Computed values

EuRh2Be3 (space group P6/mmm); PBE; density: 7.45 g/cm³; energy above competing phases: 65 meV/atom; cohesive energy: 4.51 eV/atom; states at Fermi level: 0.60 per eV per atom